Simulation summary

Crystal  Space group  Case  Theory  Remark  Result  lab value
Al₂GaPAs₂  Imm2  -  HSE06  -  calculated minimum vertical band gap 2.464 eV  -
potassium hexafluoroarsenate  R-3  -  optB88-vdW  -  calculated minimum vertical band gap 4.931 eV  -
AlGa₂BP₄  Amm2  -1.5% uniaxial strain along [010]  DD-RSH-CAM  -  calculated minimum vertical band gap 1.719 eV  -
aluminum monoxycarbide  R-3m  -  B3PW91  -  calculated minimum vertical band gap 2.188 eV  -
CaSrS₄  P2/c  -  HSE06  -  calculated minimum vertical band gap 3.080 eV  -
AgBa₂NaBr₆  R3  at 0.5 GPa  HSE06  -  calculated minimum vertical band gap 4.368 eV  -
ZnHgCd₂Se₄  P-4m2  -  DD-r2SCANH  -  calculated minimum vertical band gap 1.331 eV  -
Ta₂TiBaO₈  C2/m  -  AM05+U  -  calculated minimum vertical band gap 3.554 eV  -
SnHg₂GeP₄  I-4  -  SCAN0  -  calculated minimum vertical band gap 1.426 eV  -
Al₃GaIn₂N₆  P31m  -  evGW0@PBEsol  -  calculated minimum vertical band gap 2.705 eV  -
orthorhombic BTO  -  -  LDA  -  calculated minimum vertical band gap 2.639 eV  BaTiO3 (P4mm): smallest direct gap 3.05 eV (298 K, optical absorption)
MgRbH₂F  P4/mmm  -  DD-RSH-CAM  -  calculated minimum vertical band gap 6.831 eV  -
Al₃GaP₃Sb  Cm  -3% uniaxial strain along [010], other dimensions held  HISS  -  calculated minimum vertical band gap 1.219 eV; strain-induced change in total energy 10.07 meV/atom; stress along the uniaxial loading direction (positive for tension) -4.960 GPa  -
PbMgSeS  P1  -  HISS  -  calculated minimum vertical band gap 2.702 eV; harmonic average of the effective mass of holes over crystal directions 0.764 mₑ  -
LaTeF  P4/nmm  -  r2SCAN0  -  calculated minimum vertical band gap 2.293 eV  -
BiNa₂KBr₆  R3  -0.8% biaxial strain in the (0001) plane  LDA  -  calculated minimum vertical band gap 3.468 eV  -
CaC2-type barium peroxide  -  -3% biaxial strain in the (110) plane  GW (G₀W₀@HSE06)  -  calculated minimum vertical band gap 4.336 eV  -
InSbS₃  Pmn2₁  on the lattice of BiSbS3  r2SCAN+D3(BJ)  doubtful: a control may not isolate what it is meant to, or may not be quite as described  calculated minimum vertical band gap 0.990 eV  -
Hg₃Pb₂Te₅  I-4m2  -  PBEsol  -  calculated minimum vertical band gap 0.561 eV  -
Rb₂TeF₄Br₂  I4/mmm  -  SCAN0  -  calculated minimum vertical band gap 3.904 eV  -
Cd₂Li₂Cs₂Se₃S  C2  -  r2SCAN+D3(BJ)  -  calculated minimum vertical band gap 2.405 eV  -
Ba₄SeS₂Te  Pmmm  -  r²SCAN  -  calculated minimum vertical band gap 2.232 eV  -
PbO2  I4/m  -  SOGGA  -  calculated minimum vertical band gap 0.568 eV  -
In₅P₃AsSb  Cm  +2.25% biaxial strain in the (001) plane, other dimensions held  HSE06  -  calculated minimum vertical band gap 0.385 eV  -
Ge₄O₂SBr₂  C2/m  -  HSE06  -  calculated minimum vertical band gap 1.770 eV  -
GeSi₅  I-4m2  -  HSE12s  -  calculated minimum vertical band gap 1.161 eV  -
barium hexafluorotitanate  Cmme  -  SCAN+rVV10  -  calculated minimum vertical band gap 4.575 eV  -
mohite (dicopper tin trisulfide)  -  at 6 GPa  r²SCAN  doubtful: the gap is so narrow that the bands may be crossed or inverted  calculated minimum vertical band gap 0.039 eV  -
Cl3F  Cmc21  at 2 GPa  LDA  -  calculated minimum vertical band gap 1.944 eV  -
MgZrN2  R-3m  -  AM05  -  calculated minimum vertical band gap 2.008 eV  -
AlB₃N₄  P-4m2  at 12 GPa  DD-r2SCANH  -  calculated minimum vertical band gap 5.688 eV  -
Bi₄CaSr₃K₂Rb₂  Fmm2  -  HSE06  -  calculated minimum vertical band gap 1.301 eV  -